According to r²SCAN, Mn2Fe (I4/mmm) has a largest local moment of 3.31 μ_B, a saturation magnetic polarisation J_s of 0.00 T, an absolute spin polarisation at the Fermi level of 0.00 % and a magnetic energy difference ΔE = E_other − E_FM (lowest-energy other order) of -151.8 meV per magnetic atom.
At the r2SCAN+rVV10 level, LaS2 (P4/nmm) (spin-restricted) shows a crystal density of 5.00 g/cm³, a cohesive energy of the solid of 5.54 eV per atom and a N(E_F) of 0.162 per eV per atom. As measured, LaS2 (cubic) has a density of 4.83 g/cm³. As measured, LaS2 (phase not stated) has a cohesive energy of 377.81 kcal/mol.
According to r²SCAN, Hf4Mn5NiSi2 (Amm2) has a bulk modulus K of 125 GPa.
At the r²SCAN level, MgRu5 (Pm) shows a crystal density of 9.89 g/cm³, a decomposition energy ΔE_d (compound minus competing phases) of 67 meV/atom, a cohesive energy of the solid of 5.50 eV per atom and a N(E_F) of 0.76 per eV per atom.
According to r²SCAN, Cd4O3Te (P-43m) has a volume of 20 Å^3/atom.
According to r²SCAN, La3Sn (Pm-3m) (remark: the magnetic order is undecided) has a largest local moment of 0.18 μ_B, a saturation magnetic polarisation J_s of 0.07 T, an absolute spin polarisation at the Fermi level of 8 % and a magnetic energy difference ΔE = E_other − E_FM (lowest-energy other order) of 2 meV per magnetic atom.
At the r²SCAN level, the (11-22) surface of PbGe2O6 (P-31m) shows a γ_surf of 1.3 J/m².
At the r2SCAN+rVV10 level, CuMgZnInSe4 (I-4) shows an enthalpy of formation of -0.8 eV per atom.